Within one-shot HSE06 on r2SCAN+rVV10 orbitals and geometries, a free-standing (111) slab of monoclinic (P21/c) Hf<sub>0.5</sub>Zr<sub>0.5</sub>O<sub>2</sub> with 6 cation layers (layer-ordered Hf/Zr, no adsorbates, 2 Y on Hf sites with 1 O vacancy per 49 Å² cell, dopants in the middle layers) (remark: not checked against measurements) is found to have a solution energy (taking up bixbyite Y2O3 and giving off monoclinic HfO2) of 0.659 eV per Y.

Within LDA on r2SCAN+rVV10 geometries, a free-standing wurtzite (P6_3mc) GaN(10-10) slab with 6 cation layers (1 Y_Ga in a bare 2×1 cell of 33 Å², dopants in the innermost layers) (remark: not checked against measurements) is found to have a solution energy (taking up rock-salt YN and giving off wurtzite GaN) of 1.362 eV per Y and a magnitude of the change on doping in the vacuum-level step of 0.18 eV.

a free-standing (111) slab of polar orthorhombic (Pca21) HfO<sub>2</sub> with 6 cation layers (polar axis along c, 1×2 cell of 90 Å² with 2 Y on Hf sites in the middle layers, 1 O vacancy, and 2 each of OH⁻ added on the positive face and H⁺ on the negative face) was studied in LDA on r2SCAN+rVV10 geometries (remark: not checked against measurements), where its solution energy (taking up bixbyite Y2O3 and giving off monoclinic HfO2) equals 0.470 eV per Y.